Relaxed structures from a DFT study of SiH3N(CH3)2 adsorbed on Si-terminated tetragonal MoSi2(112) precovered with 4.0 PF3 per nm²

They can include metastable forms and reference structures, such as a clean host or a free molecule. Learned potentials proposed many of the starting structures, and made any amorphous part.

A slab (F15Mo24P5Si60), relaxed in rev-vdW-DF2 with the first 48 atoms held:
104
Lattice="12.8556 0 0 -3.222 9.6417 0 0 0 25" pbc="T T F"
Si 3.178 3.18 6
Si 9.606 3.18 6
Si -0.039 6.394 6
Si 6.389 6.394 6
Si 3.172 9.608 6
Si 9.6 9.608 6
Si 5.609 2.397 6.673
Si 12.036 2.397 6.673
Si 2.392 5.611 6.673
Si 8.82 5.611 6.673
Si -0.825 8.825 6.673
Si 5.603 8.825 6.673
Mo 1.581 1.583 7.321
Mo 8.009 1.583 7.321
Mo 4.793 4.797 7.321
Mo 11.22 4.797 7.321
Mo 1.576 8.011 7.321
Mo 8.004 8.011 7.321
Si 3.982 0.769 7.968
Si 10.41 0.769 7.968
Si 0.765 3.983 7.968
Si 7.193 3.983 7.968
Si 3.977 7.197 7.968
Si 10.404 7.197 7.968
Si 3.196 3.199 8.641
Si 9.624 3.199 8.641
Si -0.02 6.413 8.641
Si 6.407 6.413 8.641
Si 3.191 9.627 8.641
Si 9.619 9.627 8.641
Mo 5.597 2.385 9.289
Mo 12.024 2.385 9.289
Mo 2.38 5.599 9.289
Mo 8.808 5.599 9.289
Mo -0.836 8.813 9.289
Mo 5.591 8.813 9.289
Si 1.57 1.571 9.937
Si 7.997 1.571 9.937
Si 4.781 4.785 9.937
Si 11.209 4.785 9.937
Si 1.564 7.999 9.937
Si 7.992 7.999 9.937
Si 4 0.787 10.609
Si 10.428 0.787 10.609
Si 0.784 4.001 10.609
Si 7.212 4.001 10.609
Si 3.995 7.215 10.609
Si 10.423 7.215 10.609
Mo 9.63 3.154 11.264
Mo 0 6.369 11.299
Mo 3.183 9.58 11.269
Mo 12.805 0.011 11.359
Mo 3.166 3.215 11.363
Mo 6.372 6.44 11.367
Si 11.962 2.475 11.787
Si 2.338 5.666 11.784
Si -0.817 8.79 11.835
Si 5.529 8.912 11.784
Si 5.638 2.342 11.956
Si 8.845 5.541 11.968
Si 1.728 1.515 12.55
Si 8.17 7.92 12.53
Si 4.959 4.723 12.557
Si 1.609 7.982 12.671
Si 7.997 1.551 12.776
Si 11.205 4.767 12.771
Mo 4.034 0.727 13.131
Mo 7.271 3.942 13.12
Mo -2.358 7.182 13.126
Mo 10.429 0.807 13.325
Mo 0.812 4.006 13.341
Mo 3.991 7.253 13.327
Si 9.585 3.19 13.834
Si 3.133 9.618 13.837
Si -0.061 6.338 13.863
Si 6.228 8.243 13.939
Si -0.22 1.847 13.963
Si 3.013 5.083 13.976
Si 3.237 2.831 14.064
Si 9.593 9.233 14.086
Si 6.428 5.986 14.159
Si -0.474 8.611 14.351
Si 6.112 2.202 14.681
Si 9.253 5.429 14.674
P 10.184 0.898 15.665
P 0.606 4.05 15.688
P 3.751 7.369 15.66
F 8.812 1.302 16.345
F 2.336 7.674 16.319
F -0.776 4.402 16.371
F 11.094 1.871 16.534
F 4.561 8.423 16.529
F 0.936 2.762 16.565
F 1.488 5.044 16.561
F 4.11 6.123 16.58
F 7.251 9.254 16.562
P -0.758 8.471 16.729
F 4.046 2.98 17.279
F -2.054 9.146 17.298
F 6.179 4.091 17.507
F 0.321 9.299 17.503
F -0.748 7.144 17.563
P 5.523 2.671 17.831
F 5.19 2.979 19.369

A slab (F15Mo24P5Si60), relaxed in rev-vdW-DF2 with the first 48 atoms held:
104
Lattice="12.8556 0 0 -3.222 9.6417 0 0 0 25" pbc="T T F"
Si 3.178 3.18 6
Si 9.606 3.18 6
Si -0.039 6.394 6
Si 6.389 6.394 6
Si 3.172 9.608 6
Si 9.6 9.608 6
Si 5.609 2.397 6.673
Si 12.036 2.397 6.673
Si 2.392 5.611 6.673
Si 8.82 5.611 6.673
Si -0.825 8.825 6.673
Si 5.603 8.825 6.673
Mo 1.581 1.583 7.321
Mo 8.009 1.583 7.321
Mo 4.793 4.797 7.321
Mo 11.22 4.797 7.321
Mo 1.576 8.011 7.321
Mo 8.004 8.011 7.321
Si 3.982 0.769 7.968
Si 10.41 0.769 7.968
Si 0.765 3.983 7.968
Si 7.193 3.983 7.968
Si 3.977 7.197 7.968
Si 10.404 7.197 7.968
Si 3.196 3.199 8.641
Si 9.624 3.199 8.641
Si -0.02 6.413 8.641
Si 6.407 6.413 8.641
Si 3.191 9.627 8.641
Si 9.619 9.627 8.641
Mo 5.597 2.385 9.289
Mo 12.024 2.385 9.289
Mo 2.38 5.599 9.289
Mo 8.808 5.599 9.289
Mo -0.836 8.813 9.289
Mo 5.591 8.813 9.289
Si 1.57 1.571 9.937
Si 7.997 1.571 9.937
Si 4.781 4.785 9.937
Si 11.209 4.785 9.937
Si 1.564 7.999 9.937
Si 7.992 7.999 9.937
Si 4 0.787 10.609
Si 10.428 0.787 10.609
Si 0.784 4.001 10.609
Si 7.212 4.001 10.609
Si 3.995 7.215 10.609
Si 10.423 7.215 10.609
Mo 3.161 3.193 11.312
Mo 9.621 3.178 11.299
Mo -0.01 6.372 11.318
Mo 6.392 6.404 11.271
Mo 3.197 9.613 11.292
Mo 9.598 9.632 11.342
Si 5.61 2.393 11.832
Si 11.962 2.426 11.798
Si 8.813 5.617 11.827
Si -0.815 8.804 11.832
Si 2.381 5.632 11.859
Si 5.61 8.816 11.927
Si 1.699 1.542 12.6
Si 4.868 4.774 12.626
Si 8.033 1.553 12.673
Si 11.246 4.773 12.7
Si 1.619 7.999 12.68
Si 7.961 7.971 12.708
Mo 4.024 7.23 13.14
Mo 4.033 0.774 13.162
Mo 7.227 4.002 13.163
Mo -2.404 7.198 13.163
Mo 10.434 0.806 13.279
Mo 0.842 4.065 13.368
Si 3.28 3.045 13.902
Si 9.586 3.123 13.888
Si 6.458 6.331 13.87
Si -0.072 6.389 13.877
Si 3.186 9.521 13.901
Si -0.289 1.96 14.046
Si 9.586 9.336 13.982
Si 5.971 2.186 14.321
Si 3.01 5.376 14.291
Si 9.115 5.427 14.333
Si -0.55 8.679 14.355
Si 5.685 8.54 14.545
P 10.222 0.517 15.718
P 0.637 4.096 15.716
F 11.218 1.641 16.421
F -0.777 4.284 16.407
F 8.996 1.037 16.605
F 1.119 2.85 16.585
F 1.389 5.179 16.628
P -0.332 8.253 16.642
P 5.473 2.343 16.74
P 8.71 5.348 16.698
F 7.659 9.024 16.651
F 4.794 3.738 17.013
F 1.167 8.31 17.105
F 7.23 5.408 17.221
F -0.802 6.971 17.419
F 9.296 6.569 17.485
F 6.748 2.504 17.647
F 9.261 4.168 17.567
F -0.942 9.35 17.588
F 4.592 1.459 17.71

A slab (F15Mo24P5Si60), relaxed in rev-vdW-DF2 with the first 48 atoms held:
104
Lattice="12.8556 0 0 -3.222 9.6417 0 0 0 25" pbc="T T F"
Si 3.178 3.18 6
Si 9.606 3.18 6
Si -0.039 6.394 6
Si 6.389 6.394 6
Si 3.172 9.608 6
Si 9.6 9.608 6
Si 5.609 2.397 6.673
Si 12.036 2.397 6.673
Si 2.392 5.611 6.673
Si 8.82 5.611 6.673
Si -0.825 8.825 6.673
Si 5.603 8.825 6.673
Mo 1.581 1.583 7.321
Mo 8.009 1.583 7.321
Mo 4.793 4.797 7.321
Mo 11.22 4.797 7.321
Mo 1.576 8.011 7.321
Mo 8.004 8.011 7.321
Si 3.982 0.769 7.968
Si 10.41 0.769 7.968
Si 0.765 3.983 7.968
Si 7.193 3.983 7.968
Si 3.977 7.197 7.968
Si 10.404 7.197 7.968
Si 3.196 3.199 8.641
Si 9.624 3.199 8.641
Si -0.02 6.413 8.641
Si 6.407 6.413 8.641
Si 3.191 9.627 8.641
Si 9.619 9.627 8.641
Mo 5.597 2.385 9.289
Mo 12.024 2.385 9.289
Mo 2.38 5.599 9.289
Mo 8.808 5.599 9.289
Mo -0.836 8.813 9.289
Mo 5.591 8.813 9.289
Si 1.57 1.571 9.937
Si 7.997 1.571 9.937
Si 4.781 4.785 9.937
Si 11.209 4.785 9.937
Si 1.564 7.999 9.937
Si 7.992 7.999 9.937
Si 4 0.787 10.609
Si 10.428 0.787 10.609
Si 0.784 4.001 10.609
Si 7.212 4.001 10.609
Si 3.995 7.215 10.609
Si 10.423 7.215 10.609
Mo 9.63 3.153 11.264
Mo 0 6.37 11.299
Mo 3.183 9.579 11.269
Mo 12.805 0.011 11.359
Mo 3.166 3.215 11.363
Mo 6.372 6.44 11.367
Si 11.962 2.475 11.787
Si 2.338 5.666 11.784
Si -0.817 8.79 11.836
Si 5.529 8.912 11.784
Si 5.638 2.342 11.956
Si 8.845 5.541 11.968
Si 1.728 1.514 12.549
Si 8.17 7.92 12.53
Si 4.959 4.722 12.557
Si 1.61 7.982 12.671
Si 7.997 1.55 12.776
Si 11.204 4.767 12.771
Mo 4.035 0.727 13.132
Mo 7.271 3.941 13.12
Mo -2.358 7.182 13.126
Mo 10.429 0.807 13.325
Mo 0.811 4.006 13.341
Mo 3.992 7.252 13.327
Si 9.585 3.189 13.834
Si 3.134 9.617 13.839
Si -0.062 6.338 13.863
Si 6.227 8.244 13.939
Si -0.22 1.847 13.963
Si 3.012 5.082 13.976
Si 3.235 2.829 14.066
Si 9.593 9.233 14.084
Si 6.428 5.987 14.157
Si -0.471 8.61 14.353
Si 6.109 2.203 14.679
Si 9.253 5.428 14.674
P 10.183 0.897 15.664
P 0.602 4.049 15.688
P 3.756 7.36 15.661
F 8.809 1.294 16.343
F 2.342 7.666 16.322
F -0.782 4.403 16.368
F 11.088 1.873 16.534
F 4.569 8.41 16.532
F 0.928 2.761 16.565
F 1.482 5.043 16.563
F 4.114 6.11 16.576
F 7.255 9.254 16.561
P -0.784 8.464 16.724
F 3.992 2.835 17.276
F -2.056 9.195 17.28
F -0.855 7.127 17.537
F 0.319 9.228 17.53
F 6.094 3.985 17.578
P 5.471 2.536 17.829
F 5.115 2.764 19.376

A slab (F15Mo24P5Si60), relaxed in rev-vdW-DF2 with the first 48 atoms held:
104
Lattice="12.8556 0 0 -3.222 9.6417 0 0 0 25" pbc="T T F"
Si 3.178 3.18 6
Si 9.606 3.18 6
Si -0.039 6.394 6
Si 6.389 6.394 6
Si 3.172 9.608 6
Si 9.6 9.608 6
Si 5.609 2.397 6.673
Si 12.036 2.397 6.673
Si 2.392 5.611 6.673
Si 8.82 5.611 6.673
Si -0.825 8.825 6.673
Si 5.603 8.825 6.673
Mo 1.581 1.583 7.321
Mo 8.009 1.583 7.321
Mo 4.793 4.797 7.321
Mo 11.22 4.797 7.321
Mo 1.576 8.011 7.321
Mo 8.004 8.011 7.321
Si 3.982 0.769 7.968
Si 10.41 0.769 7.968
Si 0.765 3.983 7.968
Si 7.193 3.983 7.968
Si 3.977 7.197 7.968
Si 10.404 7.197 7.968
Si 3.196 3.199 8.641
Si 9.624 3.199 8.641
Si -0.02 6.413 8.641
Si 6.407 6.413 8.641
Si 3.191 9.627 8.641
Si 9.619 9.627 8.641
Mo 5.597 2.385 9.289
Mo 12.024 2.385 9.289
Mo 2.38 5.599 9.289
Mo 8.808 5.599 9.289
Mo -0.836 8.813 9.289
Mo 5.591 8.813 9.289
Si 1.57 1.571 9.937
Si 7.997 1.571 9.937
Si 4.781 4.785 9.937
Si 11.209 4.785 9.937
Si 1.564 7.999 9.937
Si 7.992 7.999 9.937
Si 4 0.787 10.609
Si 10.428 0.787 10.609
Si 0.784 4.001 10.609
Si 7.212 4.001 10.609
Si 3.995 7.215 10.609
Si 10.423 7.215 10.609
Mo 9.63 3.154 11.264
Mo 0 6.37 11.299
Mo 3.183 9.58 11.269
Mo 12.805 0.011 11.359
Mo 3.166 3.215 11.363
Mo 6.372 6.44 11.367
Si 11.962 2.475 11.787
Si 2.338 5.666 11.784
Si -0.817 8.79 11.836
Si 5.529 8.912 11.784
Si 5.638 2.342 11.956
Si 8.845 5.541 11.968
Si 1.727 1.515 12.549
Si 8.17 7.92 12.53
Si 4.959 4.722 12.557
Si 1.609 7.982 12.671
Si 7.997 1.551 12.776
Si 11.204 4.767 12.771
Mo 4.034 0.727 13.131
Mo 7.271 3.942 13.12
Mo -2.358 7.182 13.126
Mo 10.429 0.807 13.325
Mo 0.811 4.006 13.341
Mo 3.992 7.252 13.327
Si 9.585 3.189 13.834
Si 3.134 9.618 13.838
Si -0.061 6.338 13.863
Si 6.227 8.243 13.939
Si -0.22 1.847 13.963
Si 3.013 5.083 13.976
Si 3.236 2.83 14.065
Si 9.594 9.233 14.085
Si 6.428 5.986 14.158
Si -0.473 8.611 14.352
Si 6.11 2.203 14.679
Si 9.253 5.428 14.674
P 10.183 0.898 15.664
P 0.604 4.05 15.688
P 3.752 7.366 15.661
F 8.811 1.298 16.344
F 2.337 7.672 16.319
F -0.779 4.403 16.37
F 11.091 1.872 16.534
F 4.564 8.418 16.53
F 0.933 2.762 16.565
F 1.485 5.045 16.562
F 4.109 6.118 16.579
F 7.253 9.254 16.561
P -0.768 8.468 16.729
F 4.031 2.933 17.278
F -2.06 9.158 17.292
F 6.158 4.05 17.531
F 0.316 9.28 17.513
F -0.781 7.139 17.559
P 5.508 2.622 17.829
F 5.169 2.902 19.372

A slab (C2F15H9Mo24NP5Si61), relaxed in rev-vdW-DF2 with the first 48 atoms held:
117
Lattice="12.8556 0 0 -3.222 9.6417 0 0 0 30" pbc="T T F"
Si 3.178 3.18 6
Si 9.606 3.18 6
Si -0.039 6.394 6
Si 6.389 6.394 6
Si 3.172 9.608 6
Si 9.6 9.608 6
Si 5.609 2.397 6.673
Si 12.036 2.397 6.673
Si 2.392 5.611 6.673
Si 8.82 5.611 6.673
Si -0.825 8.825 6.673
Si 5.603 8.825 6.673
Mo 1.581 1.583 7.321
Mo 8.009 1.583 7.321
Mo 4.793 4.797 7.321
Mo 11.22 4.797 7.321
Mo 1.576 8.011 7.321
Mo 8.004 8.011 7.321
Si 3.982 0.769 7.968
Si 10.41 0.769 7.968
Si 0.765 3.983 7.968
Si 7.193 3.983 7.968
Si 3.977 7.197 7.968
Si 10.404 7.197 7.968
Si 3.196 3.199 8.641
Si 9.624 3.199 8.641
Si -0.02 6.413 8.641
Si 6.407 6.413 8.641
Si 3.191 9.627 8.641
Si 9.619 9.627 8.641
Mo 5.597 2.385 9.289
Mo 12.024 2.385 9.289
Mo 2.38 5.599 9.289
Mo 8.808 5.599 9.289
Mo -0.836 8.813 9.289
Mo 5.591 8.813 9.289
Si 1.57 1.571 9.937
Si 7.997 1.571 9.937
Si 4.781 4.785 9.937
Si 11.209 4.785 9.937
Si 1.564 7.999 9.937
Si 7.992 7.999 9.937
Si 4 0.787 10.609
Si 10.428 0.787 10.609
Si 0.784 4.001 10.609
Si 7.212 4.001 10.609
Si 3.995 7.215 10.609
Si 10.423 7.215 10.609
Mo 6.4 0.005 11.34
Mo 3.2 3.177 11.297
Mo 6.402 6.363 11.288
Mo 9.617 9.574 11.264
Mo 9.602 3.216 11.35
Mo -0.047 6.451 11.354
Si 5.538 2.464 11.831
Si 8.745 5.659 11.786
Si -0.889 8.923 11.769
Si -0.783 2.34 11.937
Si 2.404 5.601 11.896
Si 5.599 8.77 11.915
Si 8.19 1.495 12.497
Si -1.482 4.717 12.532
Si 4.813 4.771 12.748
Si 1.783 8.022 12.653
Si 8.018 7.969 12.69
Si 1.559 1.571 12.767
Mo 10.497 0.727 13.107
Mo 0.833 3.968 13.109
Mo 4.045 7.164 13.219
Mo 3.951 0.836 13.279
Mo 7.224 3.945 13.308
Mo 10.425 7.239 13.328
Si 9.57 9.605 13.833
Si 6.301 1.429 13.878
Si 3.161 3.21 13.859
Si 6.413 6.351 13.861
Si -0.239 8.333 13.949
Si 9.426 5.052 13.957
Si -0.009 6.078 13.968
Si 9.628 2.795 14.076
Si 6.049 8.645 14.46
Si -0.424 2.209 14.594
Si 2.631 5.442 14.578
Si 3.533 8.924 14.88
P 3.741 1 15.591
P 7.003 3.968 15.63
P 10.18 7.329 15.661
F 2.35 1.385 16.27
F 5.662 4.478 16.313
H 0.118 4.591 16.305
F 8.771 7.558 16.346
H 0.612 6.918 16.357
F 4.629 1.986 16.47
F 7.969 4.895 16.501
F -1.892 8.409 16.538
F 7.202 2.692 16.554
H 1.383 3.374 16.642
N 2.068 5.395 16.638
F 10.629 6.089 16.568
F 0.774 9.391 16.566
P 4.895 8.979 16.744
H 2.236 7.516 16.797
C 1.013 4.369 16.903
C 1.496 6.73 16.98
F 8.836 0.695 17.124
F 5.874 7.898 17.395
P 11.732 1.191 17.661
H 4.425 6.084 17.708
F 11.027 2.626 17.776
H 3.754 3.676 17.823
Si 3.356 5.092 17.916
H 0.734 4.391 17.97
H 1.188 6.755 18.038
F 3.922 8.987 18.032
F 0.299 1.625 18.257
F 11.15 0.597 19.031
H 2.64 5.35 19.195

A slab (C2F15H9Mo24NP5Si61), relaxed in rev-vdW-DF2 with the first 48 atoms held:
117
Lattice="12.8556 0 0 -3.222 9.6417 0 0 0 30" pbc="T T F"
Si 3.178 3.18 6
Si 9.606 3.18 6
Si -0.039 6.394 6
Si 6.389 6.394 6
Si 3.172 9.608 6
Si 9.6 9.608 6
Si 5.609 2.397 6.673
Si 12.036 2.397 6.673
Si 2.392 5.611 6.673
Si 8.82 5.611 6.673
Si -0.825 8.825 6.673
Si 5.603 8.825 6.673
Mo 1.581 1.583 7.321
Mo 8.009 1.583 7.321
Mo 4.793 4.797 7.321
Mo 11.22 4.797 7.321
Mo 1.576 8.011 7.321
Mo 8.004 8.011 7.321
Si 3.982 0.769 7.968
Si 10.41 0.769 7.968
Si 0.765 3.983 7.968
Si 7.193 3.983 7.968
Si 3.977 7.197 7.968
Si 10.404 7.197 7.968
Si 3.196 3.199 8.641
Si 9.624 3.199 8.641
Si -0.02 6.413 8.641
Si 6.407 6.413 8.641
Si 3.191 9.627 8.641
Si 9.619 9.627 8.641
Mo 5.597 2.385 9.289
Mo 12.024 2.385 9.289
Mo 2.38 5.599 9.289
Mo 8.808 5.599 9.289
Mo -0.836 8.813 9.289
Mo 5.591 8.813 9.289
Si 1.57 1.571 9.937
Si 7.997 1.571 9.937
Si 4.781 4.785 9.937
Si 11.209 4.785 9.937
Si 1.564 7.999 9.937
Si 7.992 7.999 9.937
Si 4 0.787 10.609
Si 10.428 0.787 10.609
Si 0.784 4.001 10.609
Si 7.212 4.001 10.609
Si 3.995 7.215 10.609
Si 10.423 7.215 10.609
Mo 3.18 3.196 11.279
Mo -0.052 6.406 11.293
Mo 6.408 6.365 11.297
Mo 3.204 9.616 11.289
Mo 9.625 9.588 11.324
Mo 9.603 3.218 11.367
Si 5.519 2.451 11.797
Si 2.408 5.603 11.838
Si 8.76 5.675 11.802
Si 12.048 2.381 11.851
Si -0.825 8.825 11.888
Si 5.591 8.772 11.868
Si 8.154 1.483 12.517
Si 1.638 1.56 12.649
Si -1.48 4.774 12.602
Si 1.61 7.991 12.596
Si 4.812 4.767 12.713
Si 8.003 7.972 12.765
Mo 4.013 0.765 13.101
Mo 10.457 0.749 13.171
Mo 0.83 4.002 13.168
Mo 4.012 7.184 13.175
Mo 7.219 3.991 13.33
Mo -2.366 7.297 13.394
Si 6.24 1.644 13.885
Si 3.192 3 13.92
Si 0.086 6.307 13.874
Si 6.4 6.376 13.869
Si 9.564 9.609 13.877
Si 9.611 2.884 14.016
Si 9.409 5.16 14.027
Si 2.787 5.309 14.346
Si -0.457 2.239 14.362
Si 5.77 8.693 14.39
Si 2.822 9.043 14.45
Si -0.211 8.627 14.502
P 6.978 3.816 15.653
P 10.13 7.449 15.725
F 8.643 7.318 16.289
H 5.57 8.352 16.281
F 5.579 4.069 16.366
P 1.314 8.707 16.387
F 7.32 2.479 16.463
F 7.822 4.759 16.628
F -2.379 8.71 16.639
P 11.752 2.343 16.725
P 2.487 4.85 16.684
F -2.075 6.365 16.691
F 4.572 0.569 16.917
F 2.263 3.353 17.125
F -0.86 3.819 17.196
F 10.296 2.171 17.315
F 2.558 8.089 17.282
F 1.249 5.503 17.394
F 0.282 8.184 17.527
F 3.598 5.258 17.718
H 7.326 9.129 17.656
F -0.279 1.584 17.831
Si 5.873 8.834 17.755
H 8.214 0.371 17.941
H 7.394 6.67 18.612
H 5.991 5.62 18.944
N 5.598 7.71 19.005
C 6.482 6.571 19.217
H 3.782 6.8 19.641
H 3.778 8.58 19.622
C 4.396 7.697 19.827
H 6.776 6.512 20.28
H 4.676 7.704 20.895

A slab (C2F15H9Mo24NP5Si61), relaxed in rev-vdW-DF2 with the first 48 atoms held:
117
Lattice="12.8556 0 0 -3.222 9.6417 0 0 0 30" pbc="T T F"
Si 3.178 3.18 6
Si 9.606 3.18 6
Si -0.039 6.394 6
Si 6.389 6.394 6
Si 3.172 9.608 6
Si 9.6 9.608 6
Si 5.609 2.397 6.673
Si 12.036 2.397 6.673
Si 2.392 5.611 6.673
Si 8.82 5.611 6.673
Si -0.825 8.825 6.673
Si 5.603 8.825 6.673
Mo 1.581 1.583 7.321
Mo 8.009 1.583 7.321
Mo 4.793 4.797 7.321
Mo 11.22 4.797 7.321
Mo 1.576 8.011 7.321
Mo 8.004 8.011 7.321
Si 3.982 0.769 7.968
Si 10.41 0.769 7.968
Si 0.765 3.983 7.968
Si 7.193 3.983 7.968
Si 3.977 7.197 7.968
Si 10.404 7.197 7.968
Si 3.196 3.199 8.641
Si 9.624 3.199 8.641
Si -0.02 6.413 8.641
Si 6.407 6.413 8.641
Si 3.191 9.627 8.641
Si 9.619 9.627 8.641
Mo 5.597 2.385 9.289
Mo 12.024 2.385 9.289
Mo 2.38 5.599 9.289
Mo 8.808 5.599 9.289
Mo -0.836 8.813 9.289
Mo 5.591 8.813 9.289
Si 1.57 1.571 9.937
Si 7.997 1.571 9.937
Si 4.781 4.785 9.937
Si 11.209 4.785 9.937
Si 1.564 7.999 9.937
Si 7.992 7.999 9.937
Si 4 0.787 10.609
Si 10.428 0.787 10.609
Si 0.784 4.001 10.609
Si 7.212 4.001 10.609
Si 3.995 7.215 10.609
Si 10.423 7.215 10.609
Mo 3.197 3.17 11.284
Mo 9.614 3.181 11.266
Mo -0.028 6.411 11.258
Mo 6.4 6.398 11.258
Mo 3.164 9.629 11.31
Mo 9.62 9.623 11.279
Si 12.027 2.413 11.826
Si 2.398 5.62 11.84
Si 5.579 2.425 11.851
Si 8.823 5.608 11.863
Si -0.824 8.81 11.94
Si 5.603 8.819 11.862
Si 8.088 1.568 12.634
Si 1.6 1.575 12.668
Si 4.824 4.791 12.732
Si 11.218 4.776 12.741
Si 1.564 7.99 12.723
Si 8.008 7.984 12.703
Mo 10.428 7.215 13.132
Mo 10.451 0.805 13.177
Mo 0.799 4.014 13.151
Mo 7.261 4.042 13.159
Mo 4.019 7.212 13.159
Mo 4.014 0.838 13.343
Si 3.182 3.22 13.821
Si 0.019 6.345 13.831
Si 9.654 3.158 13.874
Si 6.432 6.34 13.865
Si 3.212 9.456 13.91
Si 9.612 9.542 13.865
Si 6.18 2.158 14.238
Si -0.523 2.24 14.316
Si 5.895 8.663 14.33
Si 2.607 5.514 14.413
Si 9.031 5.553 14.388
Si -0.774 8.54 14.542
P 3.754 0.919 15.701
H 5.075 4.576 16.094
H 2.508 7.673 16.298
N 2.577 5.558 16.384
F 2.377 1.225 16.451
F 4.522 2.128 16.487
H 0.773 4.471 16.552
H 0.928 6.886 16.588
P 11.902 1.87 16.7
H 2.253 3.483 16.748
F 1.107 9.49 16.737
C 1.997 6.861 16.828
H 4.793 6.917 16.858
C 1.785 4.445 16.98
Si 4.335 5.516 16.961
F -1.316 6.138 17.057
F 11.312 0.509 17.224
F 8.495 1.45 17.156
P -2.185 7.485 17.24
F 10.873 2.89 17.315
P 7.791 0.036 17.393
F 0.192 2.05 17.77
P 7.967 4.516 17.936
F 7.067 5.85 17.886
H 2.123 6.98 17.917
F 6.738 3.497 17.991
H 1.731 4.571 18.072
F -1.144 8.244 18.194
F 5.686 9.049 18.341
H 4.208 5.075 18.377
F 9.763 6.908 18.447
F 6.791 0.494 18.547
F 8.273 4.533 19.496

A slab (C2F15H9Mo24NP5Si61), relaxed in rev-vdW-DF2 with the first 48 atoms held:
117
Lattice="12.8556 0 0 -3.222 9.6417 0 0 0 30" pbc="T T F"
Si 3.178 3.18 6
Si 9.606 3.18 6
Si -0.039 6.394 6
Si 6.389 6.394 6
Si 3.172 9.608 6
Si 9.6 9.608 6
Si 5.609 2.397 6.673
Si 12.036 2.397 6.673
Si 2.392 5.611 6.673
Si 8.82 5.611 6.673
Si -0.825 8.825 6.673
Si 5.603 8.825 6.673
Mo 1.581 1.583 7.321
Mo 8.009 1.583 7.321
Mo 4.793 4.797 7.321
Mo 11.22 4.797 7.321
Mo 1.576 8.011 7.321
Mo 8.004 8.011 7.321
Si 3.982 0.769 7.968
Si 10.41 0.769 7.968
Si 0.765 3.983 7.968
Si 7.193 3.983 7.968
Si 3.977 7.197 7.968
Si 10.404 7.197 7.968
Si 3.196 3.199 8.641
Si 9.624 3.199 8.641
Si -0.02 6.413 8.641
Si 6.407 6.413 8.641
Si 3.191 9.627 8.641
Si 9.619 9.627 8.641
Mo 5.597 2.385 9.289
Mo 12.024 2.385 9.289
Mo 2.38 5.599 9.289
Mo 8.808 5.599 9.289
Mo -0.836 8.813 9.289
Mo 5.591 8.813 9.289
Si 1.57 1.571 9.937
Si 7.997 1.571 9.937
Si 4.781 4.785 9.937
Si 11.209 4.785 9.937
Si 1.564 7.999 9.937
Si 7.992 7.999 9.937
Si 4 0.787 10.609
Si 10.428 0.787 10.609
Si 0.784 4.001 10.609
Si 7.212 4.001 10.609
Si 3.995 7.215 10.609
Si 10.423 7.215 10.609
Mo 9.63 3.157 11.301
Mo -0.011 6.366 11.293
Mo 3.2 9.585 11.307
Mo 12.806 0.006 11.373
Mo 3.161 3.213 11.362
Mo 6.374 6.433 11.37
Si 11.972 2.462 11.787
Si 2.33 5.674 11.786
Si 5.545 8.887 11.79
Si 5.626 2.353 11.864
Si 8.838 5.569 11.892
Si -0.803 8.781 11.873
Si 1.734 1.506 12.547
Si 4.93 4.715 12.541
Si 8.16 7.933 12.546
Si 8.025 1.556 12.719
Si 11.235 4.768 12.723
Si 1.59 7.977 12.737
Mo 4.05 0.74 13.139
Mo 7.245 3.949 13.121
Mo -2.378 7.166 13.127
Mo 0.796 4.024 13.342
Mo 10.438 0.818 13.352
Mo 4.018 7.236 13.351
Si 9.556 3.164 13.87
Si -0.055 6.375 13.86
Si 3.141 9.596 13.875
Si -0.2 1.842 13.97
Si 2.997 5.084 13.983
Si 6.232 8.286 13.982
Si 3.217 2.829 14.083
Si 6.393 6.019 14.09
Si 9.623 9.225 14.126
Si 5.959 2.225 14.486
Si 9.204 5.418 14.493
Si -0.489 8.646 14.452
P 10.21 0.917 15.69
P 0.569 4.107 15.679
P 3.798 7.315 15.689
H -0.666 8.432 16.309
F 8.816 1.241 16.352
F -0.814 4.482 16.353
F 2.403 7.663 16.352
F 11.06 1.945 16.555
F 0.888 2.837 16.589
F 1.448 5.111 16.554
F 4.124 6.043 16.589
F 4.661 8.323 16.563
F 7.338 9.301 16.602
F 4.353 1.23 16.705
P 8.445 5.808 16.689
P 5.686 2.237 16.808
F 9.226 7.226 16.873
F 6.997 3.232 16.976
F 4.788 3.303 17.553
F 9.454 4.906 17.582
F 6.303 1.257 17.882
Si -0.531 8.748 17.897
H 1.996 0.412 18.021
H 0.936 8.706 18.082
H 0.406 6.312 18.823
H -1.188 5.51 18.897
N -1.238 7.631 18.971
C -0.594 6.359 19.276
H 9.84 8.73 19.27
H 9.651 6.963 19.404
C -2.531 7.808 19.616
H -0.483 6.242 20.369
H -2.398 7.87 20.711
